Calculated properties

Task: estimate the PET-MAD-S 1.6 (machine-learned potential) result for Cd4SSeTe2 [Pmm2, orthorhombic].
Answer: lowest optical phonon frequency at Γ (imaginary shown as negative) -37.43 cm-1

Task: estimate the PBEsol result for Pt3PdZn4 [Pmm2, orthorhombic] ((001) plane strained biaxially by +0.75%).
Answer: DOS near E_F (about ±0.2 eV) 0.233 states/eV per atom, strain energy per atom 0.815 meV per atom and average in-plane stress (tensile positive) 1.320 GPa

Q: What does LDA give for AgTaO3 [Pm-3m] (-1% biaxial strain in the (001) plane) (remark: doubtful)?
A: The harmonic average of the effective mass of holes over crystal directions is 1.512 m₀.

Q: What does r2SCAN give for spinel GeFe2O4 (P = 12 GPa)?
A: The net magnetization is 1.14 μ_B/atom.

Q: What does MACE-MPA-0 (machine-learned potential) give for HfCrC [Pnma, orthorhombic]?
A: The ΔE_f is -0.29 eV per atom.

Task: estimate the MACE-MPA-0 (machine-learned potential) result for FeCoO2 [P3m1, trigonal].
Answer: K_0 173 GPa

Task: estimate the r2SCAN result for Pb2ZrTiO6 [Pmm2].
Answer: calculated E_gap 2.69 eV

Q: What does PBEsol give for PtPd2Ni5Si8 [Pm, monoclinic] ((100) plane strained biaxially by -4.5%)?
A: The calculated E_gap is 0.00 eV.

Task: estimate the PBE+D3(BJ) result for ordered Ga0.2Al0.8P [Imm2, orthorhombic] ([010] axis strained by +1%, remaining dimensions unchanged).
Answer: harmonic average of the effective mass of holes over crystal directions 0.321 m₀

Q: What does MACE-MPA-0 (machine-learned potential) give for MgCdZn2O4 [Pmm2, orthorhombic]?
A: The K_0 is 109 GPa.

Q: What does PBE give for cubic double perovskite Sr2GaSbO6?
A: The CBM effective mass is 0.20 m₀.

Task: estimate the HSE06@PBE result for orthorhombic MoO3.
Answer: calculated E_gap 3.34 eV
Experimentally, it has a band gap of 3.1 eV (n-type).

Q: What does LDA give for NaBiTi2O6 [P4mm]?
A: The lattice constant a is 5.383 Å, the unit cell dimension c is 4.033 Å, the crystal density is 6.021 g/cm³, the mean distance to the closest neighbouring atom is 1.953 Å, the minimum first-shell distance around O is 1.765 Å and the first-shell O bond distance (max.) is 1.935 Å.
Measurements on Na0.5Bi0.5TiO3 (alloy, rhombohedral perovskite, R3c) find a density of 6.01 g/cm³ (ceramic, X-ray density, powder XRD Rietveld).

Task: estimate the HSE06@PBE result for a 2D sheet of NaNbCl6.
Answer: electron affinity (EA) 4.64 eV

Task: estimate the PBEsol result for Pd2Ag7Cu3Sn4 [Pm, monoclinic] (-2.4% strain applied along the [001] axis).
Answer: DOS near E_F (about ±0.4 eV) 0.312 states/eV per atom and applied uniaxial stress (σ > 0 for tension) -1.770 GPa

Task: estimate the PBE result for ordered Sn0.125Si0.875 [P-4m2, tetragonal].
Answer: V/N 22.1 Å3/atom